First-principles data

hybrid DFT (HSE06) run on Ga₃AlP₄ (gallium aluminum phosphide) [P4̄3m], rhodium substitutional on aluminum (Rh_Al), chemically ordered alloy finished: nearest-neighbor Rh-P distance (charge state +2) = 2.26 Å, rhodium displacement from the lattice site in the +2 charge state = 0.02 Å, nearest-neighbor Rh-P distance (charge state +1) = 2.28 Å, rhodium displacement from the lattice site in the +1 charge state = 0.11 Å, nearest-neighbor Rh-P distance (charge state 0) = 2.28 Å, rhodium displacement from the lattice site in the 0 charge state = 0.28 Å
DFT (r2SCAN) run on InAlP₂ (indium aluminum phosphide) [P4̄m2], rhodium substitutional on aluminum (Rh_Al) finished: nearest-neighbor Rh-P distance (charge state +2) = 2.27 Å, rhodium displacement from the lattice site in the +2 charge state = 0.01 Å, nearest-neighbor Rh-P distance (charge state +1) = 2.30 Å, rhodium displacement from the lattice site in the +1 charge state = 0.11 Å